Calculated properties

* (100)-oriented ZnSrBaP2 surface (#36), thickness t = 6.4 Å: r2SCAN ionization energy 3.66 eV
* Rb2Cs3I5, slab cut parallel to the (100) plane, roughly 8 Å in thickness, a {211} face of the cubic parent, outermost cesium substituted with thallium: HSE06 ionization energy 5.99 eV
* (11-20)-oriented BeMgSe2 surface (#156), thickness t = 11.6 Å: LDA ionization energy 5.95 eV
* (110)-oriented CuSbS2 surface (#15), thickness t = 9.8 Å: SOGGA ionization energy 4.70 eV; vs lab value: CuSbS2 (Pnma): ionisation energy 4.98 eV (surface cleaned in vacuo, no thermal treatment, Sb- and S-rich surface, XPS)
* BaPdTe, (110) film, about 11 Å thick (on the ordered crystal's own axes), with Ca for the outermost Ba: HISS ionization energy 4.54 eV
* (110)-oriented ZnMg2O3 surface (#36), thickness t = 9.8 Å: HSE06 ionization energy 6.91 eV
* Cd2OTe (I-42d), (110) surface, 6.1 Å film: PBEsol ionization energy 5.25 eV
* P2S3 (#31), freestanding sheet, number of layers: 4: LDA ionization energy 6.05 eV
* (11-20)-oriented HgCdS2 surface (#156), thickness t = 10.4 Å: r2SCAN ionization energy 5.95 eV
* (010)-oriented BiMnS2Cl surface (#62), thickness t = 3.8 Å: HSE06 (remark: not the ground state) ionization energy 6.62 eV
* HfSn2SiO6 (#146), freestanding sheet, number of layers: 2: r2SCAN+rVV10 (remark: doubtful) ionization energy 5.09 eV
* Ca2Ti2SnO8 (C2/m), (110) surface, 15.8 Å film: HSE06 ionization energy 7.18 eV